{"compound": "α-cristobalite SiO₂(101) at a surface fluorine density of 4.9 nm⁻²", "system": "ligand transfer F* + Zn(CH3)2 → CH3* + ZnF(CH3), which hands CH3 to a top Si atom (originally bonded to 3 O and 1 F), 1.63 nm² cell", "method": "rev-vdW-DF2//r2SCAN+rVV10", "remark": "not checked against measurements", "adsorption energy E_ads prior to reaction, with negative values for exothermic adsorption [eV]": -0.26, "net reaction energy including product desorption, relative to the separated reactants [eV]": 0.15, "ΔE_rxn (separated reactants → adsorbed products, before desorption) [eV]": -0.21, "product desorption energy [eV]": 0.36}
{"compound": "fluorine-passivated Si(100)-2×1 surface with one fluorine atom on each dimer atom", "system": "etch step (*Si)2SnF2 + HF(g) → (*Si)SnF3 + *SiH (HF breaking the Sn-Si back bond; once the site has reacted with 1 F2; Sn in place of the reacting Si atom), 1.18 nm² cell", "method": "HSE06-D3(BJ)//r2SCAN+rVV10 with a ωB97M-V cluster correction", "remark": "not checked against measurements", "adsorption energy ΔE_ads of the unreacted species (more negative = more strongly bound) [eV]": -0.39, "ΔE_rxn from isolated reactants to product [eV]": -0.08}
{"compound": "otherwise H-passivated Si(110) surface", "system": "reaction GeH4(g) → GeH3* + H* (dissociative adsorption; GeH3 goes to the Si atom and H to the Ge atom) at two bonded surface atoms (bare Si and bare Ge), 1.25 nm² cell", "method": "HSE06-D3(BJ)//r2SCAN+rVV10", "remark": "not checked against measurements", "E_ads of the unreacted molecule (negative = bound) [eV]": -0.47, "E_rxn at the most stable site found (product vs. separated reactants) [eV]": -2.31}